DFT results

According to r2SCAN molecular dynamics, the recoil ejection of Co from the surface of bare Co(0001) (kick along the outward normal to the Co atom, which has 9 Co-Co bonds to the surface and is outermost, 0.63 nm² cell at 0 K, one trajectory after a recoil of 6.708 eV) has a maximum attractive force on the departing Co atom of 2.13 eV/Å, a vertical distance risen by Co at the point of strongest force of 1.66 angstrom, an angle between the flight direction and the surface normal as the Co comes clear of 2 degrees, a lateral kinetic energy of the Co atom as it clears the surface of 0.00 eV, a lattice kinetic energy as the departing Co atom clears the slab of 0.20 eV and a largest substrate-atom displacement u_max at the instant the emitted Co gets clear of 0.21 angstrom.